DFT results

## CaIr2 (P63/mmc)
DFT-r2SCAN results
real part of the dielectric function at 633 nm: -6.3
imaginary dielectric function ε_2(633 nm): 28

## CsYZnCl6 (P312)
r2SCAN+rVV10 shifted to the HSE06 gap results
refractive index at 589 nm (E ⊥ c): 1.68
refractive index n_c at 589 nm: 1.67

## Y2Co3Ru3B4 (P2/m)
DFT-r2SCAN results
elastic stiffness C46: -5.4 GPa

## Ca2Ni3AlSi4 (P-4m2)
DFT-r2SCAN results
reflectivity (450 nm): 38 %
reflectivity (550 nm): 43 %
reflectivity (633 nm): 50 %
reflectivity (650 nm): 52 %

## antiperovskite Ti3InC (Pm-3m)
DFT-r2SCAN results
average partial charge on titanium by Bader partitioning: 1.30 e
average partial charge on indium by Bader partitioning: -1.53 e
average partial charge on carbon by Bader partitioning: -2.35 e

## Al2AmBr8 (P2/c)
r2SCAN+rVV10 shifted to the HSE06 gap results
computed offset of the absorption onset above the band gap: 0.42 eV
optical absorption edge at 10 μm⁻¹ (direct transitions only): 6.81 eV
α at 589 nm (direct transitions only): 0.00 per μm
theoretical maximum power conversion efficiency of a 0.5 μm thick solar cell from direct absorption: 4.8 %

## Ba2AgCuTe2F2 (P-4m2)
DFT-r2SCAN results
dE_g/dP: -24.9 meV/GPa
computed dE_g/d ln V: 1.17 eV
computed volume deformation potential of the minimum direct band gap: 1.17 eV
bulk modulus: 46.8 GPa

## TbMn6Ge6 (P6/mmm)
DFT-r2SCAN results
number of electrons in occupied 4p states per Ge atom: 2.9
E_F-referenced center of mass of the occupied Ge 4p partial DOS: -3.50 eV

## nickel trifluoride (NiF3) (P2/m)
r2SCAN+U+rVV10 results
V/N: 13.2 Å³/atom

## Cs2LiYbAt6 (Fm-3m)
r2SCAN+rVV10 results
E_f: -1.33 eV atom⁻¹

## K2AgPuCl8 (P2/m)
r2SCAN+rVV10 results
electron DOS effective mass: 2.7 mₑ
effective conduction band density of states (300 K): 1.1e+20 per cm³
energy of the next same-spin conduction band above the lowest conduction band: 0.44 eV
exchange splitting between the conduction band minima of the two spin channels: 1.61 eV
hole mass: 4.0 mₑ
valence-band density-of-states effective mass: 4.8 mₑ

## SrCaTiO4 (I4mm)
DFT-r2SCAN results
principal component of the electric field gradient at the strontium site: -5.24 ×10²¹ V/m²
EFG asymmetry (Sr): 0.00
size of the Sr NMR quadrupolar coupling C_Q: 38.6 MHz
max. NQR freq. (Sr): 6.44 MHz
principal component of the electric field gradient at the calcium site: -2.86 ×10²¹ V/m²
EFG asymmetry (Ca): 0.00

## BeAm2Si2O7 (P-421m)
DFT-r2SCAN results
μ_0M_s: 1.08 T

## Ni2Pt (P1)
DFT-r2SCAN results
density of states at the Fermi level with spin-orbit coupling: 0.91 per eV per atom
cohesion energy calculated with SO coupling: 4.84 eV atom⁻¹

## Ba6PtAgAu2 (R3)
DFT-r2SCAN results
orbital-resolved DOS at E_F for Ba 5d (eV⁻¹ per Ba atom): 0.65
orbital-resolved DOS at E_F for Pt 5d (eV⁻¹ per Pt atom): 0.056
orbital-resolved DOS at E_F for Ag 4d (eV⁻¹ per Ag atom): 0.015
orbital-resolved DOS at E_F for Au 5d (eV⁻¹ per Au atom): 0.020

## BaZn2Ga (R-3m)
DFT-r2SCAN results
lightness in the CIE L*a*b* color space: 77
a* value: -5
color parameter b*: 3
chroma C*: 6

## Zr2MoAl (P4/mmm)
DFT-r2SCAN results
ρλ product along the least favorable axis: 24.3 ×10⁻¹⁶ Ω m²

## KBaAsS4 (P21/m)
r2SCAN+rVV10 results
conduction-band effective mass: 0.95 mₑ

## MnSiB (P21/m)
DFT-r2SCAN results
lightness in the CIE L*a*b* color space: 75
a* value: -2
color parameter b*: 2
chroma C*: 3

## CuGe2As3 (Imm2)
DFT-r2SCAN results
ε_2^inter(0.5 eV): 7.5
ε_2^inter(0.75 eV): 6.9
ε_2^inter(1 eV): 7.3
ε_2^inter(1.25 eV): 9.3
ε_2^inter(1.5 eV): 14
ε_2^inter(2 eV): 11

## Tl2HgBe2F8 (R-3m)
r2SCAN+rVV10 results
E_f: -2.63 eV atom⁻¹

## ScCu4P2 (P42/mnm)
DFT-r2SCAN results
bulk elastic modulus: 141 GPa

## Hf2Fe3Pt (P63/mmc)
DFT-r2SCAN results
mean atoms-in-molecules (AIM) basin volume for Hf: 14.2 Å^3
mean atoms-in-molecules (AIM) basin volume for Fe: 13.7 Å^3
mean atoms-in-molecules (AIM) basin volume for Pt: 21.8 Å^3

## LiTl2Rh3F12 (R-3m)
DFT-r2SCAN results
principal component of the electric field gradient at the rhodium site: -9.23 ×10²¹ V/m²
EFG asymmetry (Rh): 0.11